First-principles data

(001) UWC2 surface (Pnma), 5.5 Å film by PBEsol+SOC -> electron work function 4.82 eV
Pt2Si (I4/mmm), Ag substituting for Si, 1 in 8 by DFT-PBEsol -> electronic DOS in a window of about ±0.4 eV centered on the Fermi energy 0.276 states/eV per atom
Pd9CuBi2 (P4/mmm), neutral He_i center, 24-atom cell, from the pure elements by DFT-r2SCAN -> energy of formation 3.14 eV
(10-10) LiSnS2 surface (R-3m), 6.5 Å film by DFT-PBEsol -> electron work function 4.61 eV
(010) MgCdZnSe3 surface (Imm2), 8.3 Å film by DFT-PBEsol -> E_surf 0.40 J m-2
MgCuO2 (Cmme), neutral Va_Mg center, 32-atom cell, from the pure elements by DFT-r2SCAN (remark: doubtful) -> energy of formation 5.75 eV
3C-SiC (F-43m), substitutional vanadium impurity at the Si site, 3.7% V by LAK -> net magnetic moment of the simulation cell (spin only) 1 μ_B, largest local spin magnetic moment μ_spin 0.999 μ_B
BaMnFeP2 (I-4m2) by DFT (LDA) (remark: doubtful) -> electronic DOS in a window of about ±0.2 eV centered on the Fermi energy 0.698 states/eV per atom, degree of spin polarisation around EF 2.93 %, largest local spin magnetic moment μ_spin 2.617 μ_B
KNaCu2S2 (Imm2) by DFT-PBEsol -> E_mix (ref. KCuS and NaCuS, both P63/mmc) 18.52 meV atom⁻¹
Sc4AuSe3 (P2/c) by DFT-r2SCAN -> electronic DOS in a window of about ±0.4 eV centered on the Fermi energy 0.526 states/eV per atom
WMo2Cr (P4mm), Ta_W center, 1 in 8 by DFT-HSE06 -> ΔE_sub -0.54 eV
(11-20) TaRuGe surface (P-6m2), 10.6 Å film by PET-OMAD-S (machine-learned potential) -> E_surf 2.33 J m-2
SrMg3C8 (Cm) by DFT-HSE06 -> ρ_calc 2.551 g cm⁻³, mean NN distance 1.609 angstrom, cell length a 13.79 angstrom, b-axis lattice constant 3.614 angstrom, lattice parameter c 6.879 angstrom, lattice angle β of the conventional cell 103.0 °
Cd2Hg3Zn3Te8 (P-4), Al substituting for Zn (site 2 of 2), 1 in 6 by DFT-r2SCAN -> cell length a 6.468 angstrom, lattice parameter c 12.65 angstrom, average nearest-neighbor distance at the 4-coordinate dopant site 2.665 angstrom, per-atom volume change ΔV/V0 1.185 %
WO2F2, Nb_W center in a sheet, 25% Nb by DFT-PBEsol -> thickness between the outermost atoms 3.534 angstrom, average nearest-neighbor distance at the 2-coordinate dopant site 1.767 angstrom, per-atom area change ΔA/A0 0.391 %
MnCu4S5 (I-4), (100) surface, 12.1 Å film by DFT-PBEsol -> net magnetization 0.11 μB/atom
Zr4S5SeTe2 (Pm), N substituting for S (site 5 of 5), 1 in 15 by PET-OMAD-S (machine-learned potential) (remark: doubtful: it includes the strain energy of another functional's geometry) -> ΔE_sub 0.58 eV
KBiSTe (R3m), neutral Va_Te center, 28-atom cell by DFT (LDA) -> calculated maximum gap around the Fermi energy 1.132 eV, calculated HOMO-LUMO gap 1.132 eV
LaSc5Rh4 (P4/mmm), (101) surface, 12.6 Å film by optB88-vdW -> electron work function 3.73 eV
Pt2S3Se, ultrathin sheet by HSEsol -> ionization energy 6.67 eV
NiGaSn2O6 (R3) by PET-OMat-S (machine-learned potential) -> volume 11.9 Å^3/atom
LaLuCu2O5 (Cm) by DFT-PBEsol -> electronic DOS in a window of about ±0.4 eV centered on the Fermi energy 0.245 states/eV per atom
Sc2Pd2Ag (P4/mbm) by DFT-PBEsol -> electronic DOS in a window of about ±0.4 eV centered on the Fermi energy 0.702 states/eV per atom
Ga4PBiSb2 (P-42m) by DFT-HSE06 (remark: doubtful: it includes the strain energy of another functional's geometry) -> E_mix (ref. Ga4PBi3 and Ga4PSb3, both P-43m) 4.890 meV atom⁻¹
(100) Mg3Si2 surface (P4_32_12), 7.8 Å film by MS-PBEl -> electronic DOS in a window of about ±0.2 eV centered on the Fermi energy 0.168 states/eV per atom
ScCuB (Cmcm) by DFT-PBEsol -> bulk modulus K 145 GPa
BaMg2AuSi (I4mm) by DFT-PBEsol -> ΔHf -0.51 eV/atom
ZrRuCo4 (F-43m) by DFT-r2SCAN -> electronic DOS in a window of about ±0.4 eV centered on the Fermi energy 0.993 states/eV per atom, degree of spin polarisation around EF -54.94 %, largest local spin magnetic moment μ_spin 1.795 μ_B
TiMo (Pmmn) by BLYP -> electronic DOS in a window of about ±0.2 eV centered on the Fermi energy 0.989 states/eV per atom
Y4Ir4Ga (C2/m), neutral Y vacancy (7-fold site), 27-atom cell by DFT-r2SCAN -> electronic DOS in a window of about ±0.4 eV centered on the Fermi energy 0.525 states/eV per atom
Mg2LaPt2 (I4/mmm), Co_Pt center, 1 in 10 by DFT (LDA) (remark: doubtful: it includes the strain energy of another functional's geometry) -> ΔE_sub 2.38 eV
Al6As5Sb (Pmm2), Ge_Al center (site 1 of 4), 1 in 12 by DFT-HSE06 -> calculated maximum gap around the Fermi energy 0.924 eV, calculated HOMO-LUMO gap 0.000 eV